{"compound": "low-density a-InGaZnO₄ (ρ = 5.53 g/cm³)", "system": "O atom (bonded to 1 In and 2 Ga; 2.89 Å from the defect) at an O vacancy holding one H (charge -1; as H on metal; the missing O was bonded to 1 In, 1 Ga and 1 Zn; nearest metals Ga at 1.8 Å, Zn at 1.9 Å, In at 2.6 Å, Ga at 2.8 Å and Ga at 3.4 Å)", "method": "HSE06 on r²SCAN geometries", "remark": "such values missed their lab check; a learned potential made the glass; metals trap two of the electrons, and in HSE06 such forms are almost never as stable as charge +1", "electric quadrupole coupling constant C_Q of the O-17 nucleus [MHz]": 6.40}